We ran r2SCAN+SOC on La4Al3 [R-3] and found that its mean atomic volume is 29 Å^3/atom.
When Rb2HgSe2 [C2/m] (in the unit cell of Cs2HgSe2) is calculated with hybrid DFT (HSE06), the electron effective mass is 0.35 m₀.
We ran HISS on Fe2InSi [P4/mmm] (AFM stacking of FM (110) layers) and found that its net magnetization is 0.0 Bohr magnetons per atom.
We ran EAM (force field) on MoNi2 [P6/mmm] and found that its single-crystal elastic constant C44 is 27.38 GPa, its νH is 0.334, its longitudinal wave speed cL in a polycrystal is 4.651 km/s, its transverse acoustic velocity vT in polycrystalline form is 2.321 km/s and its elastic-constant Debye temperature TD is 328.6 K.